{"compound": "zinc blende Al0.75Sc0.25N with Zn on 8.33% of the cation sites and Hf on 8.33% of the cation sites", "system": "stress-free, one quasi-random Al28Sc12Hf4Zn4N48 cell", "method": "r2SCAN+rVV10", "remark": "not checked against measurements", "unit-cell dimension a [Å]": 4.554}
{"compound": "(Na, Ta) co-substituted perovskite SrTiO₃ (4 Na on Sr sites and 4 Ta on Ti sites per 8 formula units)", "system": "single quasirandom supercell with P1 symmetry at zero stress, pseudocubic axes a, b, c from shortest to longest", "method": "PBEsol", "remark": "not checked against measurements", "length of lattice vector a [Å]": 3.882, "unit-cell edge length b [Å]": 3.908, "c-axis lattice constant [Å]": 3.935, "volume per formula unit [Å³]": 59.70}